Calculated properties

Crystal & System & Method & Remark & Result \\
\hline
vacancy on an O site near the interface of SiO₂ with polar-face 4H-SiC (structure model 3) & interface 2, 4H-SiC (000-1) (C face)/amorphous SiO₂, d = 4.4 Å into the SiO₂, site bonded to 2 Si atoms & HSE06 & one site in one model; one charge is only metastable; this method missed its lab check & transition level above valence band of amorphous SiO2 (+1/0) 1.04 eV; transition level below conduction band of amorphous SiO2 (+1/0) 6.43 eV \\
O interstitial near the o-HfO₂(100)/a-SiO₂ interface & 0.5 Å into amorphous SiO₂ from interface 1, bonded to 1 Hf + 1 O at charge +1 and to 1 Hf + 1 Si at charge -2 & HSE06 & one site in one model; a metastable level; this method missed its lab check & transition level above valence band of amorphous SiO2 (0/-1) 3.03 eV; transition level below conduction band of amorphous SiO2 (0/-1) 4.45 eV; transition level above valence band of orthorhombic HfO2 (-1/-2) 1.54 eV; transition level below conduction band of orthorhombic HfO2 (-1/-2) 4.49 eV; transition level above valence band of amorphous SiO2 (-1/-2) 2.09 eV; transition level below conduction band of amorphous SiO2 (-1/-2) 5.38 eV \\
Ge on the Si site near the interface of SiO₂ on Si₃N₄ & at a depth of 0.9 Å in amorphous SiO₂ from interface 2, with 1 N and 3 O nearest neighbors & HSE06 & one site in one model; a metastable level; this method missed its lab check & transition level above valence band of amorphous SiO2 (-1/-2) 5.42 eV; transition level below conduction band of amorphous SiO2 (-1/-2) 2.05 eV \\
interstitial oxygen near the SiO₂/Si(111) heterointerface & 0.7 Å into Si, measured from interface 1, 2 Si bonds (q = 0), 2 Si bonds (q = -2) & HSE06 & one site in one model; one charge is only metastable; its rebonding leaves an atom further out short of a bond; this method missed its lab check & transition level above valence band of amorphous SiO2 (0/-2) 5.96 eV; transition level below conduction band of amorphous SiO2 (0/-2) 1.51 eV; transition level above valence band of Si (-1/-2) 1.34 eV; transition level below conduction band of Si (-1/-2) -0.22 eV; transition level above valence band of amorphous SiO2 (-1/-2) 4.84 eV; transition level below conduction band of amorphous SiO2 (-1/-2) 2.63 eV \\
O_i near the SiO₂/Al₀.₂₅Ga₀.₇₅N interface, both polar faces of Al₀.₂₅Ga₀.₇₅N & 2.4 Å into the Al0.25Ga0.75N from interface 2, the N face, (000-1), of Al0.25Ga0.75N against SiO2, bonded to 2 Al + 2 Ga at charge +2, bonded to 2 Al + 1 Ga at charge -2 & HSE06 & one site in one model; a metastable level; includes a wider rearrangement of the stack; the defect moves or rebonds away from this site; its depth differs with its charge; this method missed its lab check & transition level above valence band of amorphous SiO2 (+1/0) 2.35 eV; transition level below conduction band of amorphous SiO2 (+1/0) 5.12 eV \\
O-vacancy defect near the interface between SiO₂ and GaN(1-100) & at a depth of 0.7 Å in amorphous SiO₂ from interface 1, with 1 Ga and 1 Si nearest neighbors & HSE06 & one site in one model; this method missed its lab check & transition level above valence band of amorphous SiO2 (+1/0) 2.12 eV; transition level below conduction band of amorphous SiO2 (+1/0) 5.35 eV \\
nitrogen on the oxygen site near the interface of a-SiO₂ on a-InGaZnO₄ & 0.8 Å from interface 1 in a-InGaZnO₄, coordinated by 1 Ga, 1 In and 1 Si & HSE06 & one site in one model; a metastable level; the glass itself may hold the carrier; includes a wider rearrangement of the stack; not converged with the cell's size; this method missed its lab check & transition level above valence band of amorphous SiO2 (+2/+1) 2.38 eV; transition level below conduction band of amorphous SiO2 (+2/+1) 5.09 eV \\
germanium vacancy close to the interface between SiO₂ and Si₀.₅Ge₀.₅(001) strained to the Si lattice constant & 6.4 Å from interface 1 on the Si₀.₅Ge₀.₅ side, at a site with 2 Ge and 2 Si nearest neighbours & HSE06 & one site in one model; a nearby site is lower; a lower state of another sort isn't counted; this method missed its lab check & transition level above valence band of amorphous SiO2 (-1/-2) 4.47 eV; transition level below conduction band of amorphous SiO2 (-1/-2) 3.00 eV \\